isolated slab with 8 metal-atom layers built from bulk ferroelectric Pca21 Hf₀.₅Zr₀.₅O₂ in the (101) orientation, polar axis c, Hf and Zr in alternate planes, at +1.5% biaxial strain, with 1 × (OH⁻ added on the positive face and H⁺ added on the negative face) per 38 Å² cell by one-shot HSE06 on r²SCAN+rVV10 orbitals and geometries (remark: not checked against measurements; the bare film is only metastable) -> E(products) − E(reactants) per pair of charges put on the faces when the bare slab takes up H₂O -2.509 eV
Al substituting for Hf at the (011) twin boundary in monoclinic HfO2, most stable site, charge -1, one solute atom per 1.13 nm² by DFT (r2SCAN) (remark: no finite-size charge correction; the two grains differ in potential) -> shortest Al-O distance from the solute 1.81 angstrom, q_Bader of the Al solute 2.59 e, Al solute Voronoi volume 8.5 Å3
otherwise H-passivated Ge(001)-2×1 surface, reaction Ga(C2H5)2* → GaH(C2H5)* + C2H4(g) (β-hydride elimination; the group's β H atom goes to the Ga atom that bore the alkyl) at the two atoms of one dimer (Ge-Ga(C2H5)2 and Ge-H), 2.56 nm² cell by r²SCAN+rVV10 -> zero-point correction to the activation barrier -0.12 eV, ZPE(separated products) − ZPE(initial state) -0.20 eV
O₃* dissociation to O₂* + O* on CO/Ir(111) with 7.8 CO species/nm², 1.03 nm² cell by harmonic transition-state theory on rev-vdW-DF2 (remark: this method missed its lab check on clean surfaces' barriers; the layer rearranges into a higher form than its reference, and a lower one may exist; an adsorbed state may be short-lived; it may split as it lands; no saddle, as the path falls straight to the products) -> log10 of the forward rate coefficient in s⁻¹ at 200 °C 13.0, log10 of the forward rate coefficient in s⁻¹ at 300 °C 13.1, log10 of the forward rate coefficient in s⁻¹ at 400 °C 13.1
gaseous GeHF2Cl, name: chlorodifluorogermane by binary-encounter-Bethe (BEB) theory on G0W0 levels//ωB97X-D3(BJ) (remark: not checked against measurements) -> total electron-impact ionization cross section Q_ion(200 eV) 7.01 Å², total electron-impact ionization cross section Q_ion(500 eV) 4.32 Å², total electron-impact ionization cross section Q_ion(1000 eV) 2.67 Å²
In-Ga-Zn oxide (amorphous, 5:1:6 metal atomic ratio), O atom (bonded to 1 Ga and 3 Zn; 2.01 Å from the defect) at interstitial H (charge -1; as a hydroxyl; nearest metals Zn at 2.4 Å, Zn at 2.4 Å, Zn at 2.4 Å, Ga at 2.6 Å and In at 2.7 Å) by LAK on r²SCAN geometries (remark: such values missed their lab check; a learned potential made the glass; it may ionize in a larger cell; metals trap two of the electrons, and in HSE06 such forms are almost never as stable as charge +1; includes a lasting rearrangement of the glass) -> ¹⁷O C_Q -2.33 MHz
a-InGaZnO₄, O atom (bonded to 2 In and 1 Ga; 3.48 Å from the defect) at an O vacancy with one H 4.1 Å away (charge -1; as H on metal; the missing O was bonded to 2 Ga and 1 Zn; the metals nearest to the vacant site are In at 2.0 Å, In at 2.1 Å, In at 2.4 Å, Ga at 2.8 Å and Ga at 3.5 Å) by LAK on r²SCAN geometries (remark: such values missed their lab check; a learned potential made the glass; it may ionize in a larger cell; metals trap two of the electrons, and in HSE06 such forms are almost never as stable as charge +1) -> ¹⁷O C_Q 4.57 MHz
RhSi [Pnma], niobium incorporated on the silicon sublattice (NbSi) by RPBE on r²SCAN geometries (remark: not checked against measurements) -> Nb impurity formation energy, referenced to bulk Nb and bulk Si 2.24 eV
bare Ru(0001), band of the C-C stretch of CH bonded to two C and Ru (mixed with the skeletal bend at Ru bonded to two C and 9 Ru; the 4th highest in wavenumber of 5 such; one mode per cell) at the reacting site after the step RuCp2 → Ru(C5H5)* + C5H5*, 1.0 nm² cell by r²SCAN+rVV10 (remark: the product may have lower forms) -> average length of the stretching bonds 1.461 angstrom, Cartesian interatomic force constant along the bond 22.2 eV/Å², proportion of the band due to the named motion 59 %
diamond(111) with one C–H bond at each surface C atom, band of the C-H stretch of CH bonded to three C (the higher in wavenumber of 2 such; 3 modes per cell) at the reacting site after the step C-H* + Hf(NMe2)4 → C-Hf(NMe2)3* + HNMe2, 0.9 nm² cell by DFT (PBEsol) (remark: the product may have lower forms) -> intensity-weighted band centre (harmonic) 2906 cm⁻¹
hydroxylated anatase TiO2(001), with 4.7 terminal OH per nm², C atom (in C11H24N3Zr; bonded to 3 H and N; one of 6 alike) of reacted ZrCp(NMe2)3 (turned into C11H24N3Zr (with H from the slab, on O)), coverage 0.78 per nm² by r²SCAN+rVV10 (remark: the real surface's full reconstruction is left out; other products may be lower) -> shortest C–H bond 1.09 angstrom, length of the longest carbon–hydrogen bond 1.10 angstrom, carbon–nitrogen bond length 1.44 angstrom, height above the topmost non-hydrogen atom of the adsorbate-free surface 2.8 angstrom
supported Ni_6 cluster on 1L PtSe₂ (1T polytype), unreacted with the surface by rev-vdW-DF2 (remark: the same calculation in r2SCAN+rVV10 missed its lab check; a larger cell may hold a lower, longer shape; rests on an intact structure that is metastable against reacting with the surface; the flat form isn't level) -> energy of the non-flat (heaped or upright) geometry referenced to the flat-lying geometry -0.40 eV
SiO₂(101) (α-cristobalite, 4.9 single silanols/nm²), band of the Mo-O stretch of O bonded to Mo and Si (mixed with the Si-O stretch of O bonded to Mo and Si; bend of OH bonded to Si; one mode per cell) at the reacting site before the step O-MoCl4* + BEt3 → O-MoEtCl3* + BEt2Cl (earlier: MoCl5 binds at O-H and loses Cl as HCl), 1.6 nm² cell by rev-vdW-DF2 -> average length of the stretching bonds 1.803 angstrom
amorphous In-Zn-O with In:Zn = 1:3, O atom (bonded to 1 In and 3 Zn; 3.69 Å from the defect) at an O vacancy holding one H (charge +1; as H on metal; the missing O was bonded to 4 Zn; nearest metals Zn at 1.9 Å, Zn at 2.0 Å, Zn at 2.0 Å, Zn at 3.0 Å and Zn at 3.5 Å) by DFT (r2SCAN) (remark: such values missed their lab check; a learned potential made the glass) -> ¹⁷O C_Q 3.09 MHz, electric-field-gradient (EFG) asymmetry η 0.67
interstitial Ti in amorphous Al₃O₃N, charge +3, mean over cells' lowest sites by DFT (r2SCAN) (remark: this method missed its lab check; a learned potential made the glass) -> distance from Ti to its nearest neighbor 1.82 angstrom
diamond cubic Si, complex formed by substitutional bismuth and substitutional platinum (BiSi–PtSi), net spin 1 μB at charge 0 and 0 μB at charge -1, in a metastable form at charge -1 by r²SCAN + one-dimensional multiphonon theory with HSE06 coupling (remark: the spin is unsure; other routes probably dominate; such values missed their lab check badly, and real capture can be far faster) -> σ_n(T = 300 K) for direct multiphonon capture of an electron at a defect of charge 0 3.2e-15 cm²
Si₀.₅Ge₀.₅(100)(2×1) surface with one chlorine atom bonded to each end of every dimer, Al atom (in CH3AlCl; bonded to C and Cl, and to 2 Cl of the surface) of reacted AlMe2Cl (split into CH3AlCl2 (with Cl from the slab, on Cl) and CH3 (on Si)), coverage 0.82 per nm² by r²SCAN on r²SCAN+rVV10 geometries (remark: one random arrangement of the alloy; other products may be lower) -> Q_Bader of Al (ground state) 2.33 e, Bader charge of Al with the core hole (hole charge included) 2.41 e, core-hole-induced increase in the adsorbate's Bader electron count (overestimates CT) 0.41
bare CoSi₂(111) slab whose topmost trilayer is Si–Co–Si, O atom (in Cl2MoO; bonded to Mo, and to Si and Co of the surface) of reacted MoOCl4 (split into Cl2MoO (on Co and Si), Cl (on Si) and Cl (on Co and Si)), coverage 0.91 per nm² by RPBE ΔSCF on r²SCAN+rVV10 geometries (remark: its lab check passed, but had no case like this; other products may be lower) -> O 1s core-level binding energy relative to E_F (calibrated against one experimental peak) 530.53 eV
pristine Pd(111), surface Pd atom (bonded to 9 Pd, and to Si of the adsorbate; level with the adsorbate-free surface's top heavy atom) beside reacted SiH4 (split into SiH (on Pd) and 3 × H (on Pd)), coverage 0.95 per nm² by r²SCAN on r²SCAN+rVV10 geometries (remark: other products may be lower) -> Q_Bader of Pd (ground state) -0.40 e, Bader charge of Pd with the core hole (hole charge included) -0.13 e
H interstitial in amorphous Sn-Zn-O (Sn:Zn = 1:2), mean over sites by r²SCAN + transition-state theory (remark: a learned potential made the glass; not checked against measurements; leaves out hops that are too fast for the theory, which lowers the mean) -> lg(k/s⁻¹) of the lowest-barrier H⁺ hop to a different O at 100 °C, charge state +1 6.2, lg(k/s⁻¹) of the lowest-barrier H⁺ hop to a different O at 250 °C, charge state +1 8.2, lg(k/s⁻¹) of the lowest-barrier H⁺ hop to a different O at 400 °C, charge state +1 9.1
BN [F4̄3m], manganese incorporated on the boron sublattice (MnB), charge +2, spin 1, about Td symmetry, nucleus: B with 4 N at 1.54 to 1.58 Å, 2.63 Å from the atom with the most spin, mean of 12 alike by r²SCAN on HSE06 geometries (remark: in a test radical the isotropic part was over 25% off the all-electron value) -> ¹¹B Fermi contact term A_iso 7.71 MHz, A_dip(¹¹B) (A∥ = A_iso + 2A_dip) 1.76 MHz
In-Ga-Zn oxide (amorphous, 2:1:3 metal atomic ratio), O atom (bonded to 2 Ga and 1 Zn; 1.84 Å from the defect) at an O vacancy (charge +2; the missing O was bonded to 1 Ga and 3 Zn; nearest metals Zn at 2.2 Å, Ga at 2.2 Å, Zn at 2.2 Å, Zn at 2.6 Å and Ga at 3.2 Å) by HSE06 on r²SCAN geometries (remark: such values missed their lab check; a learned potential made the glass; includes a lasting rearrangement of the glass) -> ¹⁷O C_Q 4.65 MHz
clean (110) facet of rutile SnO₂, band of the Mo-O stretch of O bonded to Mo and Sn (one mode per cell) at the reacting site after the step MoO2Cl2 → MoO2Cl* + Cl*, 1.3 nm² cell by rev-vdW-DF2 (remark: not checked against measurements; the product may have lower forms) -> infrared band strength per cell for out-of-plane polarisation 17 km/mol
splitting of Al(CH₃)₃* into Al(CH₃)₂* and CH₃* on the aluminum-terminated (110) face of Al₃Ta already carrying 5.7 adsorbed iodine atoms per square nanometer, 1.4 nm² cell by RPBE//rev-vdW-DF2 (remark: only an estimate, as no saddle converged; it binds differently on the clean surface; the clean surface's value is doubtful) -> ΔΔE_TS (covered − clean, each vs. gas phase) 0.61 eV
GaN(10-10), with one OH on each top Ga and one H on each top N, N atom (in C8H25HfN4; bonded to 2 C and Hf; one of 3 alike) of reacted Hf(NMe2)4 (split into C6H18HfN3 (on O) and C2H7N (with H from the slab, with no bond to the surface)), coverage 1.01 per nm² by r²SCAN ΔSCF on r²SCAN+rVV10 geometries (remark: not checked against measurements; other products may be lower) -> N 1s binding energy shift relative to N bonded to 2 C and one Hf in gas-phase TDMAH -1.39 eV, initial-state contribution to the N 1s core-level shift relative to N bonded to 2 C and Hf in gas-phase Hf(NMe2)4 -0.31 eV, final-state contribution to the N 1s binding energy shift relative to N bonded to 2 C and Hf in gas-phase Hf(NMe2)4 -1.08 eV
adsorbate-free β-Si₃N₄(101̄0), Cl atom (bonded to H, and to Si of the surface) of intact adsorbed HCl, coverage 0.76 per nm² by r²SCAN ΔSCF on r²SCAN+rVV10 geometries (remark: not checked against measurements; at best metastable, as a reacted form is lower) -> initial-state term of ΔE_B(Cl 2p3/2) relative to Cl attached to H in HCl gas 2.89 eV
first transition state in the aqueous oxidation of the Si-Si bond of SiH-Si at a corner of a ten-atom cage cut from silicon and capped with H, as on a (111) face (a cluster model of silicon) by ClO⁻, 3 further explicit waters, etchant at 1 mol/L, multistep oxidation; at this point: Si-O forms by B3LYP-D4/C-PCM -> Si–Si distance to the leaving group 2.353 angstrom, magnitude of the imaginary wavenumber 88 cm⁻¹
solid Fe(C6H4N)(C5H5) (C6H4N has SMILES [N-]=C=C1C=CC=C1), molecular crystal, space group P212121, 4 formula units per primitive cell by r²SCAN-D4//rev-vdW-DF2 (remark: the same calculation in rev-vdW-DF2 missed its lab check on differences between like compounds; melting and decomposition are ignored; this method overstates metal-organics' vapor pressures, on average over tenfold) -> base-10 logarithm of the vapor pressure in Pa at 25 °C 0.1, base-10 logarithm of the vapor pressure in Pa at 50 °C 1.2, base-10 logarithm of the vapor pressure in Pa at 100 °C 3.1, base-10 logarithm of the vapor pressure in Pa at 150 °C 4.6, equilibrium sublimation temperature at p = 1 Torr 345 K
BAs:Mg (F-43m, [Mg] = 1.1×10²¹ cm⁻³, 3.12% of the B sublattice), periodic array of neutral dopants, at the undoped r2SCAN lattice, no spin-orbit coupling by LAK on r²SCAN geometries (remark: not checked against measurements) -> theoretical E_g (undoped host) 1.714 eV
amorphous Ga-Zn-O with Ga:Zn = 1:5, Zn atom (with a share of the trapped electrons; neighbours O at 1.92 and 2.05 Å; nearest metal Zn at 2.41 Å; 1.84 Å from the defect) at an O vacancy holding one H (charge -1; as H on metal; the missing O was bonded to 4 Zn; nearest metals Zn at 1.6 Å, Zn at 1.8 Å, Zn at 1.8 Å, Zn at 2.5 Å and Zn at 3.4 Å) by DFT (r2SCAN) (remark: a learned potential made the glass; metals trap two of the electrons, and in HSE06 such forms are almost never as stable as charge +1) -> excess s-electron population in the atomic sphere over that of the same atom in the absence of the defect 0.16
CH₃C(CH₂)OH/NiAl(100) (Al-terminated) by detailed balance with unit sticking on r²SCAN+rVV10//rev-vdW-DF2 (remark: the same calculation in rev-vdW-DF2 missed its lab check on binding energies) -> desorption rate constant at 200 °C, log10(k/s⁻¹) -8.4, desorption rate constant at 300 °C, log10(k/s⁻¹) -3.8, desorption rate constant at 400 °C, log10(k/s⁻¹) -0.6
gaseous NbH3, name: niobium trihydride by binary-encounter-Bethe (BEB) theory on G0W0 levels//ωB97X-D3(BJ) (remark: not checked against measurements; a structure keeps a stray imaginary mode) -> total electron-impact ionization cross section Q_ion(70 eV) 7.76 Å², total electron-impact ionization cross section Q_ion(100 eV) 7.25 Å², total electron-impact ionization cross section Q_ion(200 eV) 5.48 Å², total electron-impact ionization cross section Q_ion(500 eV) 3.12 Å², total electron-impact ionization cross section Q_ion(1000 eV) 1.86 Å²